Calculated properties

According to SevenNet-0+D3(BJ) (machine-learned potential), cubic HgKRbTe (No. 216) has a lowest ω<sub>opt</sub>(Γ) (< 0 if imaginary) of 37.60 1/cm. At the HSE06 hybrid DFT level, MgRh2NiC (P4/mmm) shows a mean atomic volume of 12.2 Å³/atom. According to DFT (PBEsol), tetragonal Al<sub>2</sub>NiRh<sub>3</sub> (No. 123) has a mean atomic volume of 12.8 Å³/atom. According to HISS, tetragonal As<sub>2</sub>BiCsZn<sub>4</sub> (No. 123) (+2% uniaxial deformation along [001]) (remark: doubtful) has a computed bandgap of 0.41 eV.